First-principles data

At the r2SCAN meta-GGA level, an ultrathin sheet of C shows a WF of 4.28 eV. At the DFT (PBEsol) level, CrFeAs (#129) (remark: doubtful) shows a frequency of the lowest Γ-point optical mode (negative values denote imaginary frequencies) of 151.0 1/cm.